Simulation summary

## Y3IrZn2 (P4/mmm)
BEEF-vdW results
mean density of states in a window of roughly ±0.2 eV centred on E$_{F}$: 0.718 states/eV per atom

## Ti$_{2}$PtNiAl$_{2}$ (P$\bar{6}$m2, #187)
GGA-PBEsol results
mean density of states in a window of roughly ±0.2 eV centred on E$_{F}$: 0.760 states/eV per atom
unscreened plasma energy averaged over polarisation directions: 4.577 eV
intraband plasma frequency ω$_{p}$ (E ∥ ab): 2.929 eV
Drude plasma energy ħω_p along the c axis: 6.760 eV
orientation-averaged ρλ product: 9.702 10⁻¹⁶ Ω m²
in-plane ρλ product: 20.88 10⁻¹⁶ Ω m²

## RuSn2 (I4/mcm), +1.6% biaxial strain in the (100) plane, other dimensions held
r²SCAN results
mean density of states in a window of roughly ±0.2 eV centred on E$_{F}$: 0.608 states/eV per atom
strain energy: 9.234 meV atom⁻¹
half-trace of the in-plane stress tensor (compression negative): 4.495 GPa

## Ni$_{2}$AuCd (P4/mmm, #123), [100] axis strained uniaxially by +1%
r²SCAN results
mean density of states in a window of roughly ±0.2 eV centred on E$_{F}$: 0.917 states/eV per atom
⟨v$_{F}$⟩: 3.028 10⁵ m/s
strain energy: 0.146 meV atom⁻¹
uniaxial stress σ (positive in tension): 0.687 GPa

## BaLaCu$_{4}$ (P6/mmm, #191)
r²SCAN+D4 results
remark: doubtful
mean density of states in a window of roughly ±0.2 eV centred on E$_{F}$: 0.562 states/eV per atom

## In$_{3}$NSb$_{2}$ (I$\bar{4}$m2, #119)
HSE results
mean density of states in a window of roughly ±0.2 eV centred on E$_{F}$: 0.109 states/eV per atom

## BaSrPd$_{2}$Zn$_{2}$ (P$\bar{3}$m1, #164)
GGA-PBEsol results
remark: doubtful
mean density of states in a window of roughly ±0.2 eV centred on E$_{F}$: 0.473 states/eV per atom

## MoTi2SiC4 (P3m1)
r²SCAN results
mean density of states in a window of roughly ±0.2 eV centred on E$_{F}$: 0.318 states/eV per atom

## Hf$_{2}$ZrGa$_{3}$ (Cmmm, #65)
HISS results
mean density of states in a window of roughly ±0.2 eV centred on E$_{F}$: 0.475 states/eV per atom

## Pd3TeS3Se2 (Cm)
r²SCAN results
remark: doubtful: the average over energy may be far from the value at the Fermi level itself, and can even change the other way
mean density of states in a window of roughly ±0.2 eV centred on E$_{F}$: 0.371 states/eV per atom

## Co3Pt (Pm-3m)
HSE results
mean density of states in a window of roughly ±0.2 eV centred on E$_{F}$: 0.332 states/eV per atom
spin polarization P close to the Fermi level: -61.04 %
G$_{VRH}$: 84.21 GPa
Young's modulus E in the Hill approximation: 200.2 GPa
C11: 167.4 GPa
C12: 77.03 GPa

## ZrPtGeSi (Pmn21)
r²SCAN+SOC results
mean density of states in a window of roughly ±0.2 eV centred on E$_{F}$: 0.338 states/eV per atom

## Zn4TeSe3 (Pm-3m)
rMGGAC results
mean density of states in a window of roughly ±0.2 eV centred on E$_{F}$: 0.263 states/eV per atom

## Ni$_{3}$Zn (Pm$\bar{3}$m, #221)
LDA (VWN) results
mean density of states in a window of roughly ±0.2 eV centred on E$_{F}$: 1.204 states/eV per atom
⟨v$_{F}$⟩: 2.222 10⁵ m/s
spin polarization P close to the Fermi level: -30.21 %
maximum atom-resolved spin moment: 0.384 μB

## ordered Mo$_{0.5}$W$_{0.5}$V$_{2}$ (F$\bar{4}$3m, #216)
r²SCAN results
mean density of states in a window of roughly ±0.2 eV centred on E$_{F}$: 0.527 states/eV per atom

## LaRu$_{2}$Al$_{2}$ (I4/mmm, #139)
GGA-PBEsol results
mean density of states in a window of roughly ±0.2 eV centred on E$_{F}$: 0.549 states/eV per atom
unscreened plasma energy averaged over polarisation directions: 3.785 eV
intraband plasma frequency ω$_{p}$ (E ∥ ab): 3.161 eV
Drude plasma energy ħω_p along the c axis: 4.796 eV
orientation-averaged ρλ product: 15.39 10⁻¹⁶ Ω m²
in-plane ρλ product: 22.35 10⁻¹⁶ Ω m²

## Zr$_{4}$NiCu (Cmmm, #65)
optPBE-vdW results
mean density of states in a window of roughly ±0.2 eV centred on E$_{F}$: 0.774 states/eV per atom

## Pt$_{3}$Ni$_{2}$ (C2/m, #12)
r²SCAN results
mean density of states in a window of roughly ±0.2 eV centred on E$_{F}$: 0.971 states/eV per atom
spin polarization P close to the Fermi level: -61.06 %
maximum atom-resolved spin moment: 0.944 μB

## Al$_{2}$Si (P4/nmm, #129)
r²SCAN results
mean density of states in a window of roughly ±0.2 eV centred on E$_{F}$: 0.391 states/eV per atom

## BaHgBiH (P4/nmm, #129)
HSE results
mean density of states in a window of roughly ±0.2 eV centred on E$_{F}$: 0.144 states/eV per atom
C11: 68.20 GPa
C12: 22.99 GPa
C13: 22.88 GPa
C33: 36.79 GPa
C44: -3.70 GPa

## CaLaS$_{2}$ (P4/mmm, #123)
vdW-DF3-opt2 results
mean density of states in a window of roughly ±0.2 eV centred on E$_{F}$: 0.305 states/eV per atom
⟨v$_{F}$⟩: 7.390 10⁵ m/s

## MgRhCuSn (F$\bar{4}$3m, #216)
GGA-PBEsol results
mean density of states in a window of roughly ±0.2 eV centred on E$_{F}$: 0.404 states/eV per atom
⟨v$_{F}$⟩: 8.008 10⁵ m/s
G$_{VRH}$: 35.32 GPa
Young's modulus E in the Hill approximation: 97.08 GPa
C11: 142.5 GPa
C12: 121.9 GPa

## Sc3CoPt2 (P4/mmm)
r²SCAN results
mean density of states in a window of roughly ±0.2 eV centred on E$_{F}$: 0.424 states/eV per atom
spin polarization P close to the Fermi level: 28.42 %
maximum atom-resolved spin moment: 1.477 μB

## CdSnAsSb (R3m, #160)
GGA-PBEsol results
mean density of states in a window of roughly ±0.2 eV centred on E$_{F}$: 0.080 states/eV per atom
G$_{VRH}$: 17.17 GPa
Young's modulus E in the Hill approximation: 45.72 GPa
C11: 80.21 GPa
C12: 40.62 GPa
C13: 23.77 GPa